First-principles data

Ru(0001) (clean surface), reaction IiPr → C9H15N2* + H* (by C-H scission; IiPr = 1,3-diisopropylimidazol-2-ylidene), supercell area of 1.01 nm² / r²SCAN+rVV10 (remark: this method missed its lab check on barriers; crowded by its periodic images) / surface reaction barrier starting from the adsorbed state 0.65 eV / transition-state energy referenced to the reactants at infinite separation -2.63 eV
α-cristobalite SiO2(101) with 4.9 Si-H per nm², etch step (*O)3SiH + HF(g) → (*O)2SiHF + *OH (HF breaking the Si-O back bond), in-plane cell area of 1.63 nm² / HSE06-D3(BJ)//r²SCAN+rVV10 (remark: r2SCAN+rVV10 missed its lab check on barriers) / E<sub>act</sub> (adsorbed reactants → TS) 1.19 eV / ΔE‡ measured from the separated reactants 0.92 eV / backward barrier 0.78 eV
amorphous HfO2 with 6.7 OH per nm², reaction BuNH2 → C4H10N* + H* (by N-H scission; BuNH2 = butylamine), 1.19 nm² cell / ωB97M-V//r²SCAN+rVV10 (remark: r2SCAN+rVV10 missed its lab check on barriers; a lower path may exist; one patch of a glass that a learned potential made) / surface reaction barrier starting from the adsorbed state 1.33 eV / transition-state energy referenced to the reactants at infinite separation -0.24 eV
Si(100)-(2×1)-H with singly H-terminated dimer atoms, reaction Si-H* + SiH3(NiPr2) → Si-SiH3* + HNiPr2 (ligand exchange on a hydrogen-ended surface), surface supercell of 1.18 nm² / RPBE//r²SCAN+rVV10 (remark: not checked against measurements) / barrier height referenced to the adsorbed state 1.21 eV / apparent barrier referenced to separated reactants 1.52 eV / E<sub>b</sub>,rev referenced to the adsorbed products 1.25 eV / effective energy barrier including the desorption step (largest climb from any state to any later state) 1.52 eV